compound	symmetry	case	functional	remark	result
rhombohedral YGaO$_3$	R3c	-	DFT (LDA)	-	longitudinal wave velocity of the polycrystalline aggregate 6.693 km/s; polycrystalline shear wave velocity 3.497 km/s; θ$_D$ from the mean sound velocity 522.5 K
tetragonal TaW$_2$Ti$_2$	I4/mmm	-	DFT-HSE06	doubtful: it includes the strain energy of another functional's geometry	enthalpy of formation 0.1 eV atom⁻¹
Sr2CaSbBr2Cl	P4/mmm	-	r²SCAN+SOC	-	cell volume per atom 35 Å3/atom
cubic RaSnO$_3$	Pm$\bar{3}$m	-	DFT-r2SCAN	doubtful: two programs disagree under PBEsol	static dielectric constant κ 17
CsRbH4P2	Pm	-	DFT-HSE06	-	computed E$_g$^dir 2.912 eV; hole effective mass (harmonic mean over directions) 0.789 m_0
hexagonal SrAuSi	P6$_3$/mmc	-	DFT-HSE06	-	enthalpy of formation -0.6 eV atom⁻¹
rhombohedral silver(III) fluoride	R$\bar{3}$c	-	DFT-PBEsol	-	cell volume per atom 16 Å3/atom
full-Heusler Co$_2$MnGa	-	+1.5% uniaxial strain along [111]	DFT-HSE06	doubtful	total energy per atom referenced to zero strain 2.181 meV per atom; uniaxial normal stress (compression negative) 3.496 GPa
monoclinic VTeSe	P2/m	-	DFT (LDA)	-	magnetic moment 0.2 μB/atom
CdHg2STe2	C222	-	DFT-r2SCAN	-	calculated density 7.729 g/cm^3; average nearest-neighbor distance 2.745 angstrom; unit-cell parameter a 4.551 angstrom; cell parameter along the b axis 7.540 angstrom; lattice parameter c 10.03 angstrom; mean distance between the mercury site and the 4 closest atoms 2.760 angstrom
BiSbS2F2	Pmn21	-	SevenNet-l3i5+D3(BJ) (machine-learned potential)	-	enthalpy of formation -1.3 eV atom⁻¹
trigonal NaLaTe$_2$	P$\bar{3}$m1	-	AM05	-	enthalpy of formation -1.3 eV atom⁻¹